First-principles data

## Y4Cu2ZnGa [R-3m], neutral Ga-on-Y antisite (next to 4 Cu, 1 Ga and 3 Zn), simulation box of 32 atoms
HSE06 hybrid DFT results
density of electronic states g(E) within roughly 0.4 eV on either side of the Fermi level: 0.530 states/eV per atom

## IrPtSi4 [Fddd], Al at the Si position, 1-in-16 replacement
r2SCAN+SOC results
density of electronic states g(E) within roughly 0.4 eV on either side of the Fermi level: 0.234 states/eV per atom

## Zr2Ta2MoC5(010) surface [Imm2], 4.5 Å thick film
DFT (PBEsol) results
WF: 3.2 eV

## Ag6Cu [Fmmm]
DFT (PBEsol) results
density of electronic states g(E) within roughly 0.4 eV on either side of the Fermi level: 0.259 states/eV per atom

## In3Ga2AlN6 [R3], Cd at the Ga position (site 1 of 2), 1-in-4 replacement
HSE06 hybrid DFT results
theoretical energy gap between occupied and unoccupied states: 0.000 eV

## HfZr3In4N8 [I4mm]
r2SCAN meta-GGA results
calculated density: 8.601 g/cm3
average nearest-neighbour interatomic distance: 2.284 Å
cell parameter a: 4.565 Å
cell length c: 18.97 Å
average bond length from Hf to its 6 closest atoms: 2.303 Å
average bond length from Zr to its 6 closest atoms: 2.320 Å

## TiIrAl2(100) surface [I-4m2], 11.7 Å thick film
HSE06 hybrid DFT results
WF: 4.4 eV

## MgC2 [P4_2/mnm], Au at the Mg position, 1-in-16 replacement
mBEEF results
theoretical energy gap between occupied and unoccupied states: 0.484 eV

## Sc3Cu4Si2 [P-62m], neutral Cu-on-Si antisite, simulation box of 27 atoms
rev-vdW-DF2 results
density of electronic states g(E) within roughly 0.4 eV on either side of the Fermi level: 0.616 states/eV per atom

## Ca5P3H [P63/mcm], neutral Ca vacancy (14-fold site), 36-atom cell
DFT-LDA results
theoretical largest gap near EF: 0.768 eV
theoretical energy gap between occupied and unoccupied states: 0.000 eV

## PdNiGe [P31m], Sn substituting for Ge (next to 6 Ni and 3 Pd), 1 in 9
DFT (PBEsol) results
density of electronic states g(E) within roughly 0.4 eV on either side of the Fermi level: 0.331 states/eV per atom

## Ti2CrRh [P4/mmm], (110) surface, 4.2 Å film
r2SCAN+rVV10 results
surface formation energy: 2.7 J m⁻²

## MgZr3Pd12 [P4/mmm], neutral vacancy on the Zr sublattice (site 1 of 2), simulation box of 32 atoms
r2SCAN+SOC results
density of electronic states g(E) within roughly 0.4 eV on either side of the Fermi level: 0.679 states/eV per atom

## Ba4Nb2O9 [P63/m]
HSE06 hybrid DFT results
theoretical largest gap near EF: 5.156 eV
theoretical energy gap between occupied and unoccupied states: 5.156 eV

## HfTaV2Ge2 [P4mm], Zr at the Hf position, 1-in-4 replacement
optPBE-vdW results
ΔE_sub: -0.2 eV

## HfZr7N8O4 [Imm2]
DFT (PBEsol) results
remark: doubtful: it relaxed to a cell whose proportions differ from the given one's by over 8%
bulk modulus: 158 GPa

## Ca2Ir2InSn3 [Cm], (010) surface, 10.8 Å film
DFT-LDA results
density of electronic states g(E) within roughly 0.2 eV on either side of the Fermi level: 0.592 states/eV per atom

## V3C2 [Cmcm]
r2SCAN+rVV10 results
density of electronic states g(E) within roughly 0.2 eV on either side of the Fermi level: 0.451 states/eV per atom

## Sc4Se3S3 [C2/m]
HSE06+D3 results
V/N: 23 Å3/atom

## Mg2La3In4 [C2/m], neutral vacancy on the La sublattice (site 2 of 2), simulation box of 36 atoms
optPBE-vdW results
density of electronic states g(E) within roughly 0.4 eV on either side of the Fermi level: 0.717 states/eV per atom

## BaIrSbO6 [P312]
DFT (PBEsol) results
V/N: 15 Å3/atom

## SrScAs [P4/nmm], neutral Sc-on-As antisite, simulation box of 48 atoms
HISS results
density of electronic states g(E) within roughly 0.4 eV on either side of the Fermi level: 0.546 states/eV per atom

## PdHgRh2O6 [Cmmm], P at the O position (2-fold site), 1-in-18 replacement
HSE06 hybrid DFT results
ΔE_sub: 1.8 eV

## W2S3Se [Pc], sheet, 1 layer
HSE06+D3 results
average nearest-neighbour interatomic distance: 2.411 Å
vertical height h between the lowest and highest atoms: 3.274 Å
cell parameter a: 5.501 Å
unit cell dimension b: 6.350 Å